Simulation summary

| formula | symmetry | theory | electron-phonon coupling λ |
|---|---|---|---|
| Mg3TiNi2 | Fd-3m | linear response in r²SCAN | 0.19 |